Calculated properties

## Pt2AgB [R3m], (11-20) surface, 4.5 Å film
HSE06 hybrid DFT results
calculated band gap: 0.0 eV

## PdNiSn₄ (1 0 1) surface [P4/mmm, No. 123], 11.0 Å thick
HSE06 hybrid DFT results
calculated band gap: 0.0 eV

## LiMgBN₂ [I4̄m2, No. 119]
HSE06 hybrid DFT results
calculated band gap: 3.8 eV

## YMoN₃ (0 0 1) surface [C2/c, No. 15], 8.6 Å thick
HSE06 hybrid DFT results
calculated band gap: 2.3 eV

## Fr₂AgAuCl₆ (1 0 0) surface [I4/mmm, No. 139], 7.2 Å thick
HSE06 hybrid DFT results
calculated band gap: 2.5 eV

## Li2BaSiSTeSe2 [Cm]
HSE06 hybrid DFT results
calculated band gap: 2.4 eV

## Sc₆Sb₅Se (0 1 0) surface [C2/m, No. 12], 12.2 Å thick
HSE06 hybrid DFT results
calculated band gap: 0.0 eV

## La2Fe2Al2C [C2/m], (010) surface, 4.2 Å film
HSE06 hybrid DFT results
calculated band gap: 0.0 eV

## SrTe₃ (1 0 0) surface [P4̄2₁m, No. 113], 7.8 Å thick
HSE06 hybrid DFT results
calculated band gap: 1.8 eV

## ordered Cr₂In₀.₅Al₀.₅C (112̄0) surface [P6̄m2, No. 187], 5.7 Å thick
HSE06 hybrid DFT results
calculated band gap: 0.0 eV

## ordered Ba₁.₅Sr₀.₅MgS₂Br₂ [Amm2, No. 38]
HSE06 hybrid DFT results
calculated band gap: 3.5 eV

## LaAu₆ (1 0 0) surface [C2/c, No. 15], 7.7 Å thick
HSE06 hybrid DFT results
calculated band gap: 0.0 eV